DFT results

Compound; System; Method; Remark; Core-level C 1s binding-energy shift (relative to C bonded to H, O and 2 C in gaseous Hf(OiPr)4) [eV]; Initial-state part of the C 1s shift (relative to C bonded to H, O and 2 C in gaseous Hf(OiPr)4) [eV]; Final-state (screening) part of the C 1s shift (relative to C bonded to H, O and 2 C in gaseous Hf(OiPr)4) [eV]
SiO2(101) (α-cristobalite, single SiOH: 4.9 nm⁻²); "C atom (in C6H15HfO3; bonded to H, O and 2 C; one of 2 alike) of the adsorbed product of the step O-Hf(OiPr)3* + H2O → O-Hf(OH)(OiPr)2* + iPrOH (earlier: Hf(OiPr)4 monomer binds at O-H and loses OiPr as iPrOH), adsorbed at a surface density of 0.61 × 10¹⁴ per cm²"; r2SCAN ΔSCF on r2SCAN+rVV10 geometries; "not checked against measurements; the product may have lower forms"; 0.23; 0.69; -0.46